Computed values

orthorhombic ThMoB4 [Cmmm] by r2SCAN (remark: the magnetic order is undecided) → net magnetic moment μ 0.06 μB/atom
cubic Sc3ZrN4 [Pm-3m] by r2SCAN → net magnetic moment μ 0.00 μB/atom
orthorhombic CsAgTe [Pmma] by r2SCAN+rVV10 → net magnetic moment μ 0.00 μB/atom
Tl4V2O6(OH)2·H2O [C2] by r2SCAN+rVV10 → net magnetic moment μ 0.00 μB/atom
tetragonal NaBaTeCl [P4/nmm] by vdW-DF-cx → net magnetic moment μ 0.00 μB/atom
tetragonal Ba2Au2Pb [P4/mbm] by r2SCAN → net magnetic moment μ 0.00 μB/atom
trigonal CaSn2N2 [P-3m1] by HSE06 → net magnetic moment μ 0.00 μB/atom
hexagonal LiSrPd [P-6m2] by r2SCAN → net magnetic moment μ 0.00 μB/atom
BiZn2VO6 [P-1] by r2SCAN → net magnetic moment μ 0.00 μB/atom
tetragonal LiTlC4O4 [I-4] by r2SCAN → net magnetic moment μ 0.00 μB/atom
tetragonal Ti2TcIn [P4/mmm] by r2SCAN → net magnetic moment μ 0.00 μB/atom
LiPtBe2 [F-43m] by r2SCAN → net magnetic moment μ 0.00 μB/atom
BaPdBi [P-6m2] by r2SCAN → net magnetic moment μ 0.00 μB/atom
triclinic BaHgGe2Se6 [P1] by PBE → net magnetic moment μ 0.00 μB/atom
Zr3Nb2Si3N [P63/mcm] by r2SCAN → net magnetic moment μ 0.00 μB/atom
orthorhombic Ba2SnSb2 [Immm] by r2SCAN+rVV10 → net magnetic moment μ 0.00 μB/atom